Calculated properties

crystal & symmetry & case & theory & volume strain εV under 21% applied shear strain [%] & volume strain εV under 24.5% applied shear strain [%] & volume strain εV under 28% applied shear strain [%] \\
\hline
cubic C & Fd-3m & in shear on (001) along [100], other stresses relaxed & r2SCAN & 4.0 & 5.5 & 7.3 \\